| crystal | space group | system | method | result |
|---|---|---|---|---|
| B1 Ti1 | Pnma | +2% isotropic strain within the (001) plane | r²SCAN | density of electronic states g(E) within roughly 0.2 eV on either side of the Fermi level 0.464 states/eV per atom |
| rutile VO2 | P42/mnm | - | r²SCAN | density of electronic states g(E) within roughly 0.2 eV on either side of the Fermi level 0.458 states/eV per atom; DOS spin polarization near EF 100 %; maximum local spin moment 1.125 μB |
| Au1 Pt3 | Pm-3m | - | AM05 | density of electronic states g(E) within roughly 0.2 eV on either side of the Fermi level 1.053 states/eV per atom; mean Fermi velocity ⟨vF⟩ 4.028 10⁵ m/s; G_VRH 66.04 GPa; E_VRH 182.3 GPa; C11 311.7 GPa; C12 224.7 GPa |
| C1 N1 Nb1 W1 | I-4m2 | lattice fixed to that of WCrCN | PBEsol | density of electronic states g(E) within roughly 0.2 eV on either side of the Fermi level 0.430 states/eV per atom |